silicon dangling bond with three carbon back bonds near the interface between SiO2 and the polar surfaces of 4H-SiC, 0.8 Å into the 4H-SiC from interface 1, the Si face, (0001), of 4H-SiC against SiO2, total charge 0, reaction: Si• + HCl → Si-Cl + H by RPBE (remark: one path at one site in one model; the released atom ends up bonded, not free; the reactants have a lower arrangement; not checked against measurements) => Ea,fwd 1.45 eV, reaction energy -0.62 eV
low-density amorphous InGaZnO4 (5.53 g/cm³), Ga atom (neighbours O at 1.80, 1.83, 1.86 and 1.87 Å; nearest metal Zn at 2.92 Å; 2.41 Å from the defect) at interstitial H (charge +1; as a hydroxyl; nearest metals Ga at 2.4 Å, In at 2.7 Å, Ga at 2.8 Å, Zn at 2.9 Å and Ga at 2.9 Å) by LAK on r2SCAN geometries (remark: such values missed their lab check; a learned potential made the glass) => ⁷¹Ga C_Q -16.5 MHz, quadrupolar asymmetry parameter ηQ 0.87
InAl7N8 (space group Cm), N-site Br, atomically ordered alloy, substitution at the 2a Wyckoff site, 4 neighbouring Al atoms, average site–Al distance 1.94 Å by r²SCAN (remark: this charge state isn't settled) => nearest-neighbour Br–Al distance, charge state +1 2.41 Å, displacement of Br from the lattice site in charge state +1 0.10 Å
Si dangling bond back-bonded to two N and one O near the Si4O5N2/Si(001) interface, 1.9 Å into the amorphous Si4O5N2 from interface 1, total charge 0, reaction: Si• + H2O → Si-OH + H by HISS + transition-state theory with a kT/h prefactor (remark: one path at one site in one model; an end point may not be fully relaxed; more than one step, with one saddle converged; not checked against measurements) => log10 of the ZPE-corrected reverse rate constant in s⁻¹ at 125 °C 1.3, log10 of the ZPE-corrected reverse rate constant in s⁻¹ at 400 °C 6.3